Compound & Space group & Method & Result & expt. \\
\hline
tetragonal Cs$_{2}$CuAlP$_{2}$ & P4$_{2}$/m & HSE06 hybrid DFT & ΔH$_{f}$ -0.52 eV atom⁻¹ & - \\
LiBF4 & I-42m & r2SCAN0 & net magnetic moment μ 0.00 Bohr magnetons per atom & - \\
chalcopyrite CuAlS2 & I-42d & r2SCAN, averaged at 300 K & average effective mass of holes 1.60 mₑ & hole mass = 1.1 m_e (single crystal, heavy holes, topmost valence band V1, from exciton translation mass 1.0-1.3, exciton reflectivity analysis) \\
tetragonal AgBaF$_{4}$ & I4/mcm & r2SCAN meta-GGA & calculated E$_{g}$^dir 1.42 eV & - \\
trigonal GdAl$_{2}$Si$_{2}$ & P$\bar{3}$m1 & r2SCAN meta-GGA & largest site-resolved magnetic moment 7.10 Bohr magnetons; net magnetization 0.83 T; abs((N_↑ − N_↓)/(N_↑ + N_↓)) at E$_{F}$ 18 %; energy of the lowest non-ferromagnetic order relative to the ferromagnetic state 4 meV per magnetic atom & - \\
Cs2KAuO2 & P42/mnm & HSE06 hybrid DFT & calculated E$_{g}$ 2.71 eV & - \\
tetragonal Mn$_{2}$Ni$_{2}$GeSb & P$\bar{4}$m2 & r2SCAN meta-GGA & mean atomic volume 15.7 Å³ per atom & - \\
monoclinic K$_{3}$WN$_{3}$ & C2/m & r2SCAN meta-GGA & mean atomic volume 20.3 Å³ per atom & - \\